Computed values

Calculations on LaMnCu$_{2}$ (No. 123) with PET-OMat-S (machine-learned potential) (remark: not the ground state) yield an enthalpy of formation of 0.08 eV per atom.

With MACE-MPA-0 (machine-learned potential), we obtain for Mg$_{3}$SeTe$_{2}$ (No. 187) an enthalpy of formation of -0.88 eV per atom.

With DFT (PBE), we obtain for ordered In$_{0.8}$Ga$_{0.2}$Sb (No. 160) an enthalpy of formation of -0.12 eV per atom.

Calculations on K$_{2}$Au$_{2}$I$_{3}$F$_{3}$ (No. 42) with SevenNet-0 (machine-learned potential) yield an enthalpy of formation of -1.23 eV per atom.

Calculations on CaLaCrO$_{4}$ (No. 63) with PBE+U yield an enthalpy of formation of -3.18 eV per atom.

Calculations on LuSi$_{2}$NbO$_{8}$ (No. 119) with DFT (PBE) yield an enthalpy of formation of -2.89 eV per atom.

With DFT (PBEsol), we obtain for Zn2CdPbO4 (P4mm) (remark: doubtful: it includes the strain energy of another functional's geometry) an enthalpy of formation of -0.93 eV per atom.

Calculations on NaCu$_{3}$HfSe$_{4}$ (No. 215) with MACE-MPA-0 (machine-learned potential) yield an enthalpy of formation of -0.71 eV per atom.